Computed values

| Compound | Space group | Theory | Largest local moment [Bohr magnetons] | net magnetization [T] | Energy of the lowest non-ferromagnetic order relative to the ferromagnetic state [meV per magnetic atom] |
|---|---|---|---|---|---|
| Na2TcI6 | R-3 | r2SCAN+rVV10 | 2.34 | 0.00 | -11 |